Compound	Space group	Method	Result
PtAg₃	Pmmm, no. 47	r2SCAN	formation energy from the elements -0.02 eV per atom
Hf₂Pd	I4/mmm, no. 139	r2SCAN	lowest optical phonon frequency at Γ (imaginary shown as negative) 112.2 cm-1